amorphous InGaZnO4 (cooled at 3 K/ps), Ga atom (bonded to 5 O; 3.84 Å from the defect) at an O vacancy holding one H (charge +1; as H on metal; the missing O was bonded to 1 In, 1 Ga and 2 Zn; nearest metals Zn at 1.8 Å, In at 2.2 Å, Zn at 2.3 Å, Zn at 3.0 Å and Ga at 3.1 Å); HSE06 on r2SCAN geometries (remark: such values missed their lab check; a learned potential made the glass); ⁷¹Ga QCC (C_Q) -11.4 MHz